* VCd3 (space group Pm-3m): PBEsol softest optical mode frequency at q = 0 (negative if unstable) 96.90 cm^-1
* tetragonal KRbAs6 (space group I422): PBEsol softest optical mode frequency at q = 0 (negative if unstable) -59.32 cm^-1
* tetragonal Li2ZnSiTe4 (space group I-42m): PET-OMat-S (machine-learned potential) softest optical mode frequency at q = 0 (negative if unstable) 56.10 cm^-1
* SrCoIn (space group Pnma): HSE06 softest optical mode frequency at q = 0 (negative if unstable) 66.33 cm^-1
* rhombohedral In3Au8Ag (space group R3m): PET-OMat-S (machine-learned potential) softest optical mode frequency at q = 0 (negative if unstable) -46.43 cm^-1
* hexagonal Ga2AsTe (space group P63/mmc): MACE-MPA-0 (machine-learned potential) softest optical mode frequency at q = 0 (negative if unstable) 29.41 cm^-1
* MgCl2, sheet: PBEsol softest optical mode frequency at q = 0 (negative if unstable) 155.4 cm^-1
* Sr5Pt2Sn (space group I4/mcm): PBEsol softest optical mode frequency at q = 0 (negative if unstable) 53.39 cm^-1
* alpha-Sn4Ir: PBEsol softest optical mode frequency at q = 0 (negative if unstable) 61.61 cm^-1
* tetragonal Sn2TiMnY (space group I-4m2): MACE-MPA-0 (machine-learned potential) softest optical mode frequency at q = 0 (negative if unstable) 66.17 cm^-1
* tetragonal Al2Ga2Lu (space group I4/mmm): SevenNet-l3i5 (machine-learned potential) softest optical mode frequency at q = 0 (negative if unstable) 60.65 cm^-1
* Ca2AuGaSe4 (space group I-42m): PET-MAD-S 1.6 (machine-learned potential) softest optical mode frequency at q = 0 (negative if unstable) -41.71 cm^-1